Relaxed structures from a DFT study of Be on In's site at the P core of the Lomer edge dislocation in InP (F-43m)

They can include metastable forms and reference structures, such as a clean host or a free molecule. Learned potentials proposed many of the starting structures, and made any amorphous part.

The defect in the dipole's cell (BeIn279P280, charge -1), relaxed in r2SCAN:
560
Lattice="20.6708 -20.9767 -2.0937 20.6722 20.9767 2.0832 0 0 16.707" pbc="T T T"
In 20.694 -18.762 -0.006
P 22.855 -17.259 -0.006
P 18.72 -17.21 -0.006
In 21.259 -12.772 -0.006
In 25.395 -12.801 -0.006
In 17.201 -12.647 -0.003
In 13.11 -12.475 -0.023
P 23.346 -11.26 -0.006
P 27.554 -11.345 -0.007
P 19.278 -11.202 -0.004
P 11.016 -11.101 -0.006
P 15.212 -11.115 -0.01
In 8.95 -6.919 -0.002
In 13.092 -6.918 -0.002
In 17.186 -6.835 -0.003
In 21.202 -6.74 -0.005
In 25.365 -6.724 -0.007
In 29.584 -6.642 -0.008
In 33.798 -6.643 -0.009
P 11.02 -5.536 -0.002
P 6.932 -5.434 -0.003
P 15.11 -5.434 -0.002
P 19.124 -5.23 -0.004
P 23.238 -5.225 -0.005
P 27.421 -5.162 -0.01
P 35.968 -5.171 -0.01
P 31.691 -5.051 -0.008
In 9.652 -1.226 -0.002
In 12.391 -1.225 -0.002
In 1.56 -0.766 -0.001
In 5.721 -0.847 -0.002
In 16.322 -0.846 -0.004
In 20.481 -0.764 -0.007
In 24.694 -0.727 -0.009
In 38.681 -0.73 -0.01
In 34.363 -0.619 -0.021
In 29.023 -0.538 -0.035
P 29.381 -2.065 2.05
In 29.915 2.752 1.981
In 33.441 2.759 2.049
P 20.227 -20.209 2.083
In 23.12 -15.783 2.082
In 18.996 -15.742 2.083
P 25.278 -14.31 2.083
P 21.107 -14.248 2.083
P 17.108 -14.084 2.084
In 19.292 -9.756 2.085
In 23.365 -9.755 2.083
In 27.549 -9.792 2.082
In 11.02 -9.699 2.082
In 15.208 -9.706 2.078
P 8.921 -8.327 2.084
P 13.118 -8.326 2.085
P 17.263 -8.262 2.082
P 21.311 -8.22 2.084
P 25.454 -8.249 2.081
P 29.622 -8.201 2.081
In 11.021 -4.129 2.087
In 7.063 -4.018 2.086
In 14.98 -4.017 2.086
In 18.899 -3.766 2.085
In 23.023 -3.736 2.083
In 36.114 -3.652 2.076
In 27.286 -3.628 2.067
In 31.682 -3.489 2.077
P 9.07 -2.577 2.086
P 12.971 -2.578 2.087
P 5.254 -2.28 2.087
P 16.789 -2.28 2.085
P 20.883 -2.222 2.082
P 25.05 -2.204 2.08
P 38.337 -2.207 2.078
P 34.014 -2.104 2.073
In 8.502 2.008 2.087
In 13.542 2.009 2.084
In 4.207 2.182 2.088
In 17.837 2.183 2.084
In 22.02 2.215 2.083
In 26.117 2.255 2.074
In 37.267 2.254 2.075
P 11.021 3.209 2.086
P 6.456 3.612 2.088
P 15.587 3.612 2.084
P 19.858 3.717 2.084
P 23.991 3.767 2.082
P 27.814 4.079 2.065
P 35.559 4.068 2.074
P 31.68 4.484 2.065
In 8.944 8.013 2.086
In 13.103 8.012 2.084
In 17.326 8.172 2.082
In 21.466 8.198 2.079
In 25.538 8.292 2.054
In 29.586 8.509 2.067
P 11.024 9.609 2.086
P 15.165 9.629 2.084
P 19.377 9.711 2.083
P 23.459 9.751 2.073
P 27.49 9.871 2.077
In 25.528 14.141 2.081
In 17.356 14.244 2.084
In 21.517 14.231 2.082
P 19.48 15.749 2.083
P 23.59 15.747 2.082
P 30.569 1.404 4.131
In 20.697 -18.763 4.172
P 22.857 -17.259 4.171
P 18.724 -17.209 4.172
In 21.26 -12.771 4.172
In 25.395 -12.8 4.171
In 17.2 -12.651 4.173
In 13.125 -12.455 4.174
P 23.346 -11.258 4.172
P 27.553 -11.344 4.171
P 19.277 -11.205 4.173
P 11.019 -11.096 4.174
P 15.225 -11.102 4.174
In 8.95 -6.923 4.174
In 13.091 -6.921 4.174
In 17.183 -6.84 4.173
In 21.202 -6.739 4.172
In 25.367 -6.721 4.166
In 29.584 -6.641 4.168
In 33.801 -6.644 4.167
P 11.02 -5.539 4.174
P 6.932 -5.437 4.174
P 15.109 -5.436 4.174
P 19.121 -5.234 4.172
P 23.238 -5.224 4.171
P 27.425 -5.154 4.16
P 35.97 -5.17 4.166
P 31.693 -5.051 4.164
In 9.652 -1.225 4.174
In 12.391 -1.225 4.175
In 1.564 -0.767 4.176
In 5.723 -0.847 4.175
In 16.322 -0.847 4.173
In 20.481 -0.767 4.171
In 24.696 -0.731 4.168
In 38.694 -0.733 4.166
In 28.985 -0.631 4.164
In 34.402 -0.636 4.164
P 7.934 0.617 4.176
P 14.108 0.617 4.173
P 3.752 0.736 4.176
P 18.292 0.736 4.172
P 22.487 0.767 4.171
P 26.704 0.832 4.169
P 36.682 0.829 4.167
P 32.802 1.39 4.158
In 11.022 4.806 4.174
In 6.652 5.105 4.176
In 15.393 5.105 4.172
In 19.596 5.192 4.172
In 23.72 5.23 4.169
In 27.703 5.496 4.158
In 35.678 5.501 4.163
In 31.685 5.816 4.16
P 8.919 6.446 4.175
P 13.124 6.445 4.173
P 17.437 6.665 4.172
P 21.608 6.726 4.171
P 25.604 6.891 4.167
P 29.587 7.136 4.169
P 33.789 7.133 4.166
In 11.022 11.174 4.174
In 15.168 11.182 4.172
In 19.356 11.215 4.171
In 23.431 11.205 4.161
In 27.499 11.273 4.165
P 17.266 12.721 4.172
P 21.411 12.747 4.168
P 25.446 12.718 4.168
P 13.094 12.774 4.173
In 19.697 17.236 4.172
In 23.817 17.21 4.17
P 21.833 18.754 4.171
P 20.227 -20.209 6.26
In 23.12 -15.784 6.26
In 18.996 -15.743 6.262
P 25.278 -14.311 6.26
P 21.107 -14.249 6.26
P 17.108 -14.085 6.262
In 19.293 -9.755 6.26
In 23.368 -9.751 6.259
In 27.549 -9.79 6.259
In 11.02 -9.699 6.266
In 15.208 -9.706 6.269
P 8.921 -8.327 6.264
P 13.118 -8.326 6.264
P 17.263 -8.261 6.264
P 21.312 -8.22 6.26
P 25.457 -8.243 6.259
P 29.622 -8.199 6.258
In 11.021 -4.129 6.261
In 7.063 -4.018 6.261
In 14.98 -4.017 6.262
In 18.898 -3.767 6.26
In 23.021 -3.735 6.259
In 36.118 -3.656 6.256
In 27.272 -3.65 6.258
In 31.69 -3.502 6.257
P 9.071 -2.577 6.261
P 12.971 -2.578 6.263
P 5.254 -2.281 6.263
P 16.789 -2.28 6.261
P 20.881 -2.223 6.26
P 25.05 -2.204 6.259
P 38.34 -2.208 6.255
P 29.372 -2.101 6.258
P 34.019 -2.108 6.256
In 8.503 2.008 6.264
In 13.542 2.008 6.261
In 4.208 2.182 6.265
In 17.836 2.182 6.26
In 22.018 2.213 6.26
In 26.111 2.251 6.259
In 37.276 2.252 6.256
In 29.916 2.755 6.258
In 33.46 2.757 6.258
P 11.021 3.209 6.262
P 6.457 3.612 6.265
P 15.586 3.612 6.261
P 19.857 3.717 6.261
P 23.99 3.767 6.26
P 27.812 4.075 6.258
P 35.569 4.071 6.257
P 31.688 4.474 6.258
In 8.943 8.013 6.264
In 13.101 8.012 6.262
In 17.321 8.174 6.261
In 21.457 8.2 6.26
In 25.513 8.322 6.259
In 29.583 8.524 6.258
P 11.022 9.61 6.263
P 15.162 9.631 6.261
P 19.371 9.714 6.261
P 23.438 9.77 6.259
P 27.484 9.878 6.258
In 25.528 14.137 6.258
In 17.357 14.244 6.26
In 21.52 14.225 6.259
P 19.483 15.745 6.26
P 23.591 15.744 6.258
In 20.694 -18.762 8.349
P 22.855 -17.26 8.348
P 18.72 -17.21 8.349
In 21.259 -12.771 8.349
In 25.395 -12.801 8.348
In 17.201 -12.647 8.349
P 23.346 -11.258 8.347
P 27.554 -11.344 8.347
P 19.278 -11.202 8.348
In 17.187 -6.834 8.349
In 21.203 -6.739 8.348
In 29.584 -6.641 8.347
In 33.8 -6.644 8.347
P 19.125 -5.23 8.349
P 23.239 -5.224 8.347
P 35.969 -5.169 8.347
In 20.481 -0.767 8.349
In 24.696 -0.731 8.35
In 38.694 -0.734 8.344
In 34.402 -0.636 8.349
P 14.108 0.617 8.349
P 18.292 0.736 8.349
P 22.487 0.767 8.348
P 26.704 0.832 8.349
P 36.682 0.829 8.344
In 15.393 5.105 8.349
In 19.596 5.192 8.349
In 35.678 5.501 8.35
P 17.437 6.665 8.349
P 21.608 6.726 8.348
P 25.604 6.891 8.35
P 29.587 7.136 8.347
P 33.789 7.133 8.348
P 25.446 12.719 8.349
In 19.699 17.235 8.348
In 23.818 17.209 8.346
P 21.834 18.754 8.348
In 13.11 -12.475 8.37
P 11.016 -11.101 8.355
P 15.212 -11.115 8.357
In 8.95 -6.919 8.351
In 13.092 -6.918 8.351
In 25.368 -6.721 8.35
P 11.021 -5.535 8.351
P 6.932 -5.434 8.351
P 15.111 -5.434 8.351
P 27.425 -5.154 8.357
P 31.693 -5.05 8.35
In 9.652 -1.226 8.35
In 12.392 -1.226 8.351
In 1.565 -0.767 8.353
In 5.723 -0.847 8.351
In 16.322 -0.847 8.35
In 28.984 -0.631 8.353
P 7.935 0.617 8.352
P 3.752 0.736 8.353
P 30.569 1.404 8.385
P 32.802 1.39 8.357
In 11.022 4.806 8.351
In 6.652 5.105 8.353
In 23.72 5.23 8.351
In 27.703 5.496 8.358
In 31.686 5.816 8.355
P 8.919 6.445 8.352
P 13.124 6.445 8.35
In 11.022 11.175 8.351
In 15.168 11.183 8.35
In 19.355 11.216 8.35
In 23.431 11.205 8.357
In 27.499 11.274 8.351
P 17.266 12.723 8.35
P 21.411 12.747 8.351
P 13.094 12.776 8.351
P 20.22 -20.21 10.437
In 23.119 -15.784 10.437
In 18.994 -15.744 10.439
P 25.278 -14.311 10.436
P 21.106 -14.249 10.437
P 17.113 -14.078 10.437
In 19.294 -9.755 10.437
In 23.366 -9.754 10.436
In 27.55 -9.792 10.435
In 11.02 -9.694 10.441
In 15.213 -9.699 10.437
P 8.921 -8.323 10.439
P 13.12 -8.323 10.439
P 17.267 -8.257 10.437
P 21.313 -8.219 10.437
P 25.455 -8.249 10.436
P 29.623 -8.201 10.435
In 11.021 -4.128 10.439
In 7.063 -4.017 10.439
In 14.98 -4.016 10.44
In 18.9 -3.765 10.438
In 23.023 -3.736 10.436
In 36.114 -3.651 10.437
In 27.286 -3.628 10.45
In 31.682 -3.488 10.438
P 9.071 -2.576 10.439
P 12.972 -2.577 10.44
P 5.254 -2.28 10.44
P 16.79 -2.28 10.439
P 20.883 -2.221 10.439
P 25.05 -2.204 10.438
P 38.336 -2.206 10.433
P 34.014 -2.104 10.44
In 8.502 2.008 10.441
In 13.542 2.008 10.438
In 4.207 2.182 10.442
In 17.837 2.182 10.437
In 22.02 2.215 10.436
In 26.117 2.255 10.444
In 37.267 2.253 10.436
P 11.021 3.209 10.439
P 6.456 3.612 10.442
P 15.587 3.612 10.437
P 19.858 3.717 10.437
P 23.991 3.767 10.438
P 35.558 4.068 10.439
In 8.944 8.013 10.44
In 13.103 8.012 10.439
In 17.326 8.173 10.439
In 21.466 8.198 10.44
In 29.586 8.509 10.449
P 11.024 9.609 10.439
P 15.165 9.63 10.438
P 19.377 9.712 10.438
P 23.459 9.752 10.445
P 27.49 9.871 10.439
In 25.528 14.141 10.436
In 17.356 14.245 10.439
In 21.517 14.231 10.438
P 19.48 15.749 10.438
P 23.59 15.747 10.436
P 29.381 -2.065 10.466
In 29.914 2.752 10.535
In 33.441 2.759 10.466
P 27.814 4.079 10.451
P 31.679 4.484 10.451
In 25.538 8.292 10.463
In 20.686 -18.761 12.525
P 22.851 -17.26 12.525
P 18.708 -17.211 12.525
In 21.26 -12.772 12.525
In 25.395 -12.801 12.524
In 17.203 -12.646 12.527
In 13.127 -12.455 12.527
P 23.347 -11.259 12.524
P 27.554 -11.345 12.524
P 19.28 -11.202 12.526
P 11.021 -11.095 12.528
P 15.226 -11.101 12.527
In 8.95 -6.918 12.528
In 13.092 -6.918 12.528
In 17.186 -6.835 12.527
In 21.202 -6.74 12.525
In 25.365 -6.724 12.524
In 29.584 -6.642 12.523
In 33.798 -6.643 12.523
P 11.021 -5.535 12.528
P 6.932 -5.434 12.528
P 15.11 -5.434 12.528
P 19.124 -5.231 12.526
P 23.238 -5.225 12.524
P 27.422 -5.161 12.527
P 35.968 -5.171 12.523
P 31.691 -5.051 12.523
In 9.652 -1.225 12.528
In 12.391 -1.225 12.529
In 1.56 -0.765 12.53
In 5.721 -0.846 12.529
In 16.322 -0.845 12.528
In 20.481 -0.764 12.528
In 24.694 -0.727 12.527
In 38.681 -0.729 12.522
In 34.363 -0.619 12.534
P 7.934 0.617 12.529
P 14.109 0.617 12.526
P 3.749 0.736 12.53
P 18.292 0.737 12.525
P 22.488 0.767 12.523
P 26.693 0.827 12.523
P 36.664 0.829 12.521
In 11.024 4.805 12.528
In 6.652 5.105 12.53
In 15.399 5.104 12.527
In 19.609 5.19 12.529
In 23.742 5.23 12.533
In 35.684 5.511 12.522
P 8.92 6.445 12.528
P 13.128 6.444 12.527
P 17.445 6.662 12.526
P 21.624 6.721 12.526
P 25.664 6.845 12.547
P 29.592 7.12 12.531
P 33.766 7.106 12.541
In 11.023 11.174 12.528
In 15.168 11.182 12.527
In 19.356 11.215 12.526
In 23.429 11.21 12.526
In 27.501 11.276 12.526
P 17.267 12.721 12.527
P 21.409 12.75 12.525
P 25.447 12.72 12.524
P 13.095 12.774 12.528
In 19.696 17.238 12.527
In 23.817 17.211 12.524
P 21.833 18.755 12.525
In 29.023 -0.538 12.551
P 32.748 1.398 12.556
In 27.762 5.409 12.622
In 31.672 5.76 12.598
P 30.516 1.553 12.747
P 20.22 -20.21 14.614
In 23.119 -15.784 14.612
In 18.994 -15.744 14.612
P 25.278 -14.311 14.613
P 21.106 -14.25 14.613
P 17.113 -14.078 14.616
In 19.294 -9.755 14.615
In 23.366 -9.755 14.613
In 27.55 -9.792 14.612
In 11.02 -9.695 14.615
In 15.213 -9.699 14.617
P 8.921 -8.323 14.616
P 13.12 -8.323 14.617
P 17.267 -8.257 14.616
P 21.313 -8.219 14.614
P 25.454 -8.249 14.612
P 29.623 -8.201 14.611
In 11.021 -4.128 14.616
In 7.062 -4.017 14.616
In 14.98 -4.017 14.617
In 18.899 -3.766 14.615
In 23.022 -3.736 14.613
In 36.111 -3.653 14.61
In 27.282 -3.633 14.612
In 31.67 -3.492 14.611
P 9.07 -2.576 14.616
P 12.971 -2.577 14.617
P 5.253 -2.28 14.617
P 16.789 -2.28 14.615
P 20.882 -2.223 14.614
P 25.048 -2.205 14.613
P 38.334 -2.207 14.609
P 29.37 -2.081 14.612
P 34.007 -2.114 14.61
In 8.502 2.008 14.618
In 13.549 2.009 14.615
In 4.204 2.182 14.618
In 17.856 2.185 14.614
In 22.07 2.221 14.613
In 26.232 2.296 14.613
In 37.246 2.258 14.609
Be 30.038 2.797 14.612
In 33.425 2.801 14.611
P 11.024 3.209 14.616
P 6.455 3.611 14.618
P 15.598 3.611 14.614
P 19.888 3.713 14.614
P 24.059 3.763 14.613
P 28.15 3.879 14.612
P 35.55 4.086 14.61
P 31.487 4.315 14.611
In 8.944 8.013 14.617
In 13.103 8.012 14.615
In 17.326 8.172 14.614
In 21.465 8.198 14.613
In 25.525 8.305 14.612
In 29.588 8.516 14.612
P 11.024 9.608 14.616
P 15.165 9.629 14.615
P 19.376 9.711 14.614
P 23.45 9.761 14.613
P 27.488 9.874 14.612
In 25.528 14.141 14.612
In 17.356 14.244 14.615
In 21.517 14.231 14.613
P 19.48 15.749 14.614
P 23.59 15.747 14.612
P 30.516 1.552 16.476
In 27.761 5.409 16.601
In 31.672 5.76 16.625
P 7.934 0.617 16.706
P 14.108 0.617 16.704
P 3.749 0.736 16.707
P 18.292 0.736 16.703
P 22.487 0.767 16.703
P 26.693 0.827 16.702
P 36.665 0.829 16.697
P 32.749 1.398 16.666
In 11.024 4.806 16.704
In 6.652 5.105 16.706
In 15.399 5.104 16.702
In 19.609 5.19 16.699
In 23.742 5.23 16.693
In 35.684 5.511 16.698
P 8.92 6.445 16.705
P 13.128 6.444 16.703
P 17.445 6.662 16.702
P 21.624 6.721 16.7
P 25.663 6.845 16.677
P 29.592 7.12 16.692
P 33.766 7.106 16.679
In 11.022 11.174 16.704
In 15.168 11.182 16.703
In 19.356 11.215 16.702
In 23.429 11.21 16.699
In 27.501 11.276 16.698
P 17.267 12.721 16.703
P 21.409 12.75 16.701
P 25.447 12.72 16.7
P 13.094 12.774 16.704
In 19.695 17.239 16.702
In 23.816 17.211 16.7
P 21.832 18.755 16.702
